First-principles data

Task: estimate the r2SCAN meta-GGA result for Be61La4Si6 (P321, No. 150).
Answer: modulus of rigidity 114 GPa and Young's modulus (Y) 254 GPa

Q: What does r2SCAN meta-GGA give for Ga5CoHf (P4/mmm, No. 123)?
A: The modulus of rigidity is 60 GPa and the Young's modulus (Y) is 155 GPa.

Task: estimate the r2SCAN meta-GGA result for RuSi64 (P-43m).
Answer: modulus of rigidity 66 GPa and Young's modulus (Y) 162 GPa

Q: What does DFT (PBEsol) give for Sr3InGa3O14As2 (P321, No. 150)?
A: The modulus of rigidity is 23 GPa and the Young's modulus (Y) is 62 GPa.

Task: estimate the r2SCAN meta-GGA result for Ta16Al7FeO48 (Cmmm, No. 65).
Answer: modulus of rigidity 124 GPa and Young's modulus (Y) 320 GPa

Task: estimate the r2SCAN meta-GGA result for SnMgCa3Te5 (R-3m, No. 166).
Answer: modulus of rigidity 26 GPa and Young's modulus (Y) 64 GPa

Q: What does r2SCAN meta-GGA give for SnPbIrGe (P2_1/c, No. 14)?
A: The modulus of rigidity is 33 GPa and the Young's modulus (Y) is 87 GPa.

Q: What does r2SCAN+rVV10 give for Hf4Sc10CsTe24 (C2/m, No. 12)?
A: The modulus of rigidity is 14 GPa and the Young's modulus (Y) is 34 GPa.